DFT results

We ran PET-OMat-S (machine-learned potential) on TaHfC2 (space group P4/mmm) and found that its lowest optical phonon frequency at Γ (imaginary shown as negative) is 159.1 cm⁻¹.

We ran DFT-r2SCAN on HfMoN2 (space group P4/mmm) and found that its lowest optical phonon frequency at Γ (imaginary shown as negative) is -144.3 cm⁻¹.

When Fe3Si (space group Fm-3m) is calculated with DFT-PBEsol, the lowest optical phonon frequency at Γ (imaginary shown as negative) is 261.7 cm⁻¹.

We ran PET-OMat-S (machine-learned potential) on Ag3In3N2Bi2 (space group P4mm) and found that its lowest optical phonon frequency at Γ (imaginary shown as negative) is 16.35 cm⁻¹.

When Mg3BiPAs2 (space group P-6m2) (at p = 1 GPa) is calculated with PET-OMAD-S+D3(BJ) (machine-learned potential), the lowest optical phonon frequency at Γ (imaginary shown as negative) is -32.82 cm⁻¹.

We ran MACE-MPA-0 (machine-learned potential) on a two-dimensional crystal of NbWS4 (biaxially strained in plane by +0.8%) and found that its lowest optical phonon frequency at Γ (imaginary shown as negative) is 100.0 cm⁻¹.

We ran DFT-PBEsol on ordered Si0.125Ge0.875 (space group P-43m) ((110)-plane biaxial strain: +2%, cell clamped out of plane) and found that its lowest optical phonon frequency at Γ (imaginary shown as negative) is 75.26 cm⁻¹.

We ran MACE-MPA-0 (machine-learned potential) on NaCrWS4 (space group P2/m) and found that its lowest optical phonon frequency at Γ (imaginary shown as negative) is -107.2 cm⁻¹.

When ordered Cd0.5Hg0.5S (space group P3m1) (biaxially strained by +0.8% in the (10-10) plane) is calculated with Stillinger-Weber (force field), the lowest optical phonon frequency at Γ (imaginary shown as negative) is 73.87 cm⁻¹.

When 3C-SiC (space group F-43m) (-1.5% uniaxial strain along [110]) is calculated with DFT-PBE, the lowest optical phonon frequency at Γ (imaginary shown as negative) is 775.1 cm⁻¹, the ε_∞ (isotropic average) is 6.978 and the directionally averaged long-wavelength refractive index is 2.642. Experimentally, unstrained SiC (3C, F-43m) has an electronic permittivity of 6.52. Experimentally, unstrained SiC (β (zincblende), F-43m) has a refractive index of 2.64.

When Li2SbNbS6 (space group R3) is calculated with SevenNet-l3i5 (machine-learned potential), the lowest optical phonon frequency at Γ (imaginary shown as negative) is 70.04 cm⁻¹.

When ordered Ga0.5Al0.5Bi (space group P-4m2) is calculated with DFT (LDA), the lowest optical phonon frequency at Γ (imaginary shown as negative) is 35.84 cm⁻¹.

We ran DFT-r2SCAN on Ta4GeC3 (space group P-43m) and found that its lowest optical phonon frequency at Γ (imaginary shown as negative) is 97.70 cm⁻¹.

We ran MACE-MPA-0 (machine-learned potential) on In3P2As (space group Imm2) and found that its lowest optical phonon frequency at Γ (imaginary shown as negative) is 64.22 cm⁻¹.

When Ba3TiO5 (space group I4/mcm) is calculated with rigid-ion Morse (force field), the lowest optical phonon frequency at Γ (imaginary shown as negative) is 61.98 cm⁻¹.

When boron monoarsenide (space group P63/mmc) (biaxially strained by +3% in the (0001) plane) is calculated with GFN1-xTB (tight binding), the lowest optical phonon frequency at Γ (imaginary shown as negative) is -164.7 cm⁻¹.

When B2 PtAl (space group Pm-3m) (biaxially strained by +1.5% in the (001) plane) is calculated with MEAM (force field), the lowest optical phonon frequency at Γ (imaginary shown as negative) is 342.6 cm⁻¹.

When α-NaOH (space group Cmcm) is calculated with DFT-PBE (remark: doubtful), the lowest optical phonon frequency at Γ (imaginary shown as negative) is -191.8 cm⁻¹.

We ran MACE-MPA-0+D3(BJ) (machine-learned potential) on O3-type sodium chromium oxide (remark: not the ground state) and found that its lowest optical phonon frequency at Γ (imaginary shown as negative) is 181.8 cm⁻¹.

We ran DFT-PBEsol on ordered In0.5Ga0.25Al0.25O (space group P-3m1) and found that its lowest optical phonon frequency at Γ (imaginary shown as negative) is 43.68 cm⁻¹.

We ran PET-OMAD-S (machine-learned potential) on ordered Mo0.5W0.5O3 (space group P4mm) and found that its lowest optical phonon frequency at Γ (imaginary shown as negative) is -164.8 cm⁻¹.

We ran DFT-r2SCAN on MgGeN2 (space group R3m) (+1.6% biaxial strain in the (0001) plane, other dimensions held) and found that its lowest optical phonon frequency at Γ (imaginary shown as negative) is 166.5 cm⁻¹.

We ran DFT-PBE on InAuSb2 (space group P3m1) and found that its lowest optical phonon frequency at Γ (imaginary shown as negative) is 26.58 cm⁻¹.

When trigonal Te (space group P3121) is calculated with PBE+D3(BJ), the lowest optical phonon frequency at Γ (imaginary shown as negative) is 80.95 cm⁻¹.

When CuPt-ordered InP0.5As0.5 (space group R3m) is calculated with DFT (LDA), the lowest optical phonon frequency at Γ (imaginary shown as negative) is 46.72 cm⁻¹.

We ran PET-MAD-S 1.6 (machine-learned potential) on hexagonal close-packed iridium and found that its lowest optical phonon frequency at Γ (imaginary shown as negative) is 101.0 cm⁻¹.

When anhydrous lithium hydroxide (space group P4/nmm) is calculated with r2SCAN+D3(BJ), the lowest optical phonon frequency at Γ (imaginary shown as negative) is 291.7 cm⁻¹, the ε_∞ (isotropic average) is 2.246, the directionally averaged long-wavelength refractive index is 1.499 and the signed birefringence (n_ε − n_ω) is -0.028. In the lab, it shows a refractive index of 1.464.

When AlGaP2 (space group P-4m2) is calculated with DFT (LDA), the lowest optical phonon frequency at Γ (imaginary shown as negative) is 119.2 cm⁻¹ and the ε_∞ (isotropic average) is 9.482.

We ran PBE+D3(BJ) on trigonal elemental selenium (space group P3221) ((10-10)-plane biaxial strain: +1.6%, cell clamped out of plane) and found that its lowest optical phonon frequency at Γ (imaginary shown as negative) is 119.5 cm⁻¹.

We ran DFT-PBE on rutile GeO2 (space group P42/mnm) (+0.75% uniaxial strain along [110]) and found that its lowest optical phonon frequency at Γ (imaginary shown as negative) is 152.9 cm⁻¹.

We ran DFT-r2SCAN on B20 rhodium monosilicide (space group P213) and found that its lowest optical phonon frequency at Γ (imaginary shown as negative) is 113.2 cm⁻¹.

We ran DFT-PBEsol on lead scandium tantalum oxide (space group P4/mmm) and found that its lowest optical phonon frequency at Γ (imaginary shown as negative) is -133.1 cm⁻¹.